Computed values

[r2SCAN] a Ge dangling bond (backed by two Si and one Ge) with B in place of the Ge near the interface of SiO2 on relaxed Si0.25Ge0.75(001), 1.4 Å into the Si0.25Ge0.75 from interface 1 (remark: one site in one model; the same calculation in HSE06 missed its lab check): transition level above valence band of Si0.25Ge0.75 (0/-1) = 0.41 eV